Calculated properties

We ran MACE-MPA-0+D3(BJ) (machine-learned potential) on Mg4CdHgSe6 in P1 and found that its formation energy from the elements is -0.96 eV per atom.
We ran PET-MAD-S 1.6 (machine-learned potential) on SnCuAu2 in R3m and found that its formation energy from the elements is 0.02 eV per atom.
We ran r²SCAN on Ca2CrNbO6 in P21/c (remark: not the ground state) and found that its formation energy from the elements is -3.08 eV per atom.
When CdCu2GeSeS3 in Cm is calculated with PBEsol, the formation energy from the elements is -0.41 eV per atom.
We ran SevenNet-l3i5 (machine-learned potential) on SnRuCe in C2/m and found that its formation energy from the elements is -0.64 eV per atom.
When AlFe2MnNb2 in Cmcm is calculated with PET-OMat-S (machine-learned potential), the formation energy from the elements is -0.28 eV per atom.
When RbSbS2 in P-1 is calculated with r²SCAN-L (remark: doubtful: it includes the strain energy of another functional's geometry), the formation energy from the elements is -0.85 eV per atom.
When CaY2Se4 in Imma is calculated with r²SCAN, the formation energy from the elements is -2.23 eV per atom.
We ran PET-MAD-S 1.6 (machine-learned potential) on ZrHfY4C6 in C2/m and found that its formation energy from the elements is -0.43 eV per atom.
When NiSrAs2 in Cmcm is calculated with rMS-RPBEl (remark: doubtful: it includes the strain energy of another functional's geometry), the formation energy from the elements is -0.73 eV per atom.
When AuPd3Fe2 in P4/mmm is calculated with LDA (remark: doubtful: it includes the strain energy of another functional's geometry), the formation energy from the elements is 0.00 eV per atom.
We ran HSE06 on Cu4ScP2 in R-3m (remark: doubtful: it includes the strain energy of another functional's geometry) and found that its formation energy from the elements is -0.53 eV per atom.
When Ti3W4 in R-3m is calculated with r²SCAN, the formation energy from the elements is -0.01 eV per atom.
We ran r²SCAN+SOC on GaAg2AuLa4 in R-3m and found that its formation energy from the elements is -0.52 eV per atom.
When Ba2MgH6 in Fm-3m is calculated with SCAN (remark: doubtful: it includes the strain energy of another functional's geometry), the formation energy from the elements is -0.54 eV per atom.
When CsLiCl2 in P4/nmm is calculated with HSE06, the formation energy from the elements is -2.03 eV per atom.
We ran r²SCAN on Ca2ScSbO6 in P21/c and found that its formation energy from the elements is -2.97 eV per atom.
When MnPt4Co5 in P4/m is calculated with PBEsol, the formation energy from the elements is -0.05 eV per atom.
When Zn2SiO4-V in Imma is calculated with HSE06 (remark: doubtful: it includes the strain energy of another functional's geometry), the formation energy from the elements is -2.09 eV per atom. As measured, Zn2SiO4 (willemite, R-3) has a formation enthalpy of -1584 kJ/mol (298 K).
We ran HSE06 on Cu5AgNi2 in Pmm2 (remark: doubtful: it includes the strain energy of another functional's geometry) and found that its formation energy from the elements is 0.13 eV per atom.
When PtTa2S6 in C2/m is calculated with rev-vdW-DF2, the formation energy from the elements is -1.08 eV per atom.
When V2NiO6 in Amm2 is calculated with mBEEF (remark: doubtful: it includes the strain energy of another functional's geometry), the formation energy from the elements is -2.18 eV per atom.
We ran r²SCAN-L on RuCr8 in I4/mmm (remark: doubtful: it includes the strain energy of another functional's geometry) and found that its formation energy from the elements is 0.11 eV per atom.
When MgPbGeSnSe4 in Imma is calculated with PBEsol, the formation energy from the elements is -0.55 eV per atom.
When Al3GaP2Sb2 in Cm is calculated with HSE06, the formation energy from the elements is -0.40 eV per atom.
We ran r²SCAN on Al3Zn3Hf in R-3m and found that its formation energy from the elements is -0.15 eV per atom.
We ran r²SCAN+D3(BJ)-ATM on Al2Bi2BaO7 in R32 and found that its formation energy from the elements is -2.45 eV per atom.
When Y4As3Sb in Cmmm is calculated with MS-B86bl (remark: doubtful: it includes the strain energy of another functional's geometry), the formation energy from the elements is -1.50 eV per atom.
When Ga2Au8Mg in C2/m is calculated with MS0 (remark: doubtful: it includes the strain energy of another functional's geometry), the formation energy from the elements is -0.28 eV per atom.
When IrSnTe4 in C2/m is calculated with MS-PBEl (remark: doubtful: it includes the strain energy of another functional's geometry), the formation energy from the elements is -0.22 eV per atom.
We ran HSE06 on GaNiCo2Y4 in Pmm2 (remark: doubtful: it includes the strain energy of another functional's geometry) and found that its formation energy from the elements is -0.15 eV per atom.
We ran PET-MAD-S 1.6 (machine-learned potential) on Sc3AsS in P21/m and found that its formation energy from the elements is -1.47 eV per atom.